Simulation summary

- TiPt<sub>2</sub>S<sub>2</sub>Se<sub>4</sub> (No. 156), at 4 GPa: r2SCAN+D3(BJ) change in volume -9.004 %
- HgZn<sub>5</sub>S<sub>5</sub>Se (No. 156): DFT (PBEsol) electron effective mass 0.13 electron masses
- V<sub>2</sub>WB<sub>6</sub> (No. 166): hybrid DFT (HSE06) density of states within about 0.2 eV of the Fermi level 0.297 states/eV per atom, shear modulus (Hill average) 237.5 GPa, Young's modulus (Hill average) 574.0 GPa, elastic constant C11 705.9 GPa, elastic constant C12 156.1 GPa, elastic constant C13 169.4 GPa
- B<sub>3</sub>P<sub>2</sub>Sb (No. 156), -1% (0001) biaxial strain: PBE0 theoretical band gap 1.47 eV
- ZrTaSi (No. 139), +4.5% [001]/[100] shear strain: optB88-vdW density of states within about 0.2 eV of the Fermi level 0.528 states/eV per atom, energy relative to the unstrained cell 9.061 meV/atom, shear stress 3.499 GPa
- ordered AlP<sub>0.4</sub>As<sub>0.6</sub> (No. 119), at 6 GPa: DFT (PBEsol) theoretical band gap 1.17 eV
- MnRh<sub>2</sub>Al<sub>3</sub> (No. 123), +1% (110) biaxial strain: DFT (r2SCAN) strain normal to the (110) plane -0.624 %
- CaPdAgSi2 (I-4m2): DFT (r2SCAN) density of states within about 0.2 eV of the Fermi level 0.405 states/eV per atom, Drude plasma energy (mean over directions) 5.452 eV, Drude plasma energy (in the basal plane) 4.978 eV, Drude plasma energy (along c) 6.293 eV, resistivity times mean free path, ρλ (mean over directions) 12.00 10⁻¹⁶ Ω m², resistivity times mean free path, ρλ (in the basal plane) 14.35 10⁻¹⁶ Ω m²
- Ir<sub>2</sub>CuAl (No. 225): HSEsol theoretical band gap 0.00 eV
- Ba<sub>3</sub>Lu<sub>4</sub>O<sub>9</sub> (No. 146), -0.75% uniaxial strain parallel to [1-100]: DFT (PBEsol) lowest optical phonon at the zone centre (negative if imaginary) 31.39 cm⁻¹, mean electronic relative permittivity 4.407, long-wavelength refractive index (mean over directions) 2.099
- TiAl3-type Pd<sub>3</sub>In: vdW-DF2 density of states within about 0.2 eV of the Fermi level 0.418 states/eV per atom, mean Fermi velocity 6.305 10⁵ m/s
- Al3As2Sb (P3m1), at 2 GPa: hybrid DFT (HSE06) theoretical smallest direct gap 1.109 eV
- ScCoSi (P4/nmm): HISS density of states within about 0.2 eV of the Fermi level 0.259 states/eV per atom
- Sc5Rh (C2/m): PET-MAD-S 1.6 (machine-learned potential) lowest optical phonon at the zone centre (negative if imaginary) 98.89 cm⁻¹
- ZnPd<sub>2</sub>In (No. 123): DFT (PBEsol) transverse speed of sound in a polycrystal 2.010 km/s, elastic Debye temperature 270.8 K
- ordered AgBTe<sub>1.5</sub>Se<sub>0.5</sub> (No. 5): hybrid DFT (HSE06) volume 22.8 Å³ per atom